DFT results

According to PBE+D3, Ba4SrCdO6 (Pmmm) (remark: doubtful) has a hole effective mass mh* harmonically averaged over directions of 0.942 m₀. At the DFT-LDA level, the ordered In0.4Ga0.2Al0.4As(11-20) surface (R3m) (thickness t = 4.1 Å) (remark: doubtful: it includes the strain energy of another functional's geometry) shows a surface energy per unit area of 0.6 J/m^2. At the GGA-PBEsol level, K3TlCl4 (Pm-3m) shows an electron effective mass of 0.45 m₀. At the r²SCAN level, a Sb substitutional on Ge (site 1 of 3) in ordered Ge1.5Si1.5N4 (Cc) (1/6 substitution) shows a calculated largest spacing between adjacent energy levels near the Fermi level of 1.279 eV and a calculated ε(lowest unoccupied) − ε(highest occupied) of 0.433 eV.